First-principles data

the study of doping limits (r²SCAN+rVV10, against HSE06's band edges) predicts that Ga₅As₃Te₃ (Pmm2, #25) has an n-type pinning energy below the CBM of 0.15 eV, an EF − EV at the p-type doping limit of -0.79 eV and a larger of the n-type and p-type doping limits of 0.15 eV.